interstitial hydrogen near the interfaces of Si3N4 with the two polar faces of GaN, 3.7 Å into the GaN from interface 1, the Ga face, (0001), of GaN against Si3N4, bonded to 1 N at charge +1, bonded to 2 Ga at charge -1 | HISS (remark: one site in one model; shallow levels aren't counted; its depth differs with its charge) | stable defect charge at EF − EV = 0, with EV that of GaN: 1 e | equilibrium charge state with EF at the conduction band edge of GaN: -1 e